Calculations on Ta8Co15IrAl8 [F-43m] with r2SCAN yield an a of 11.90 angstrom. With r2SCAN, we obtain for LaRu2Ga2B [P4/mmm] an a of 4.197 angstrom and a lattice constant c of 5.629 angstrom.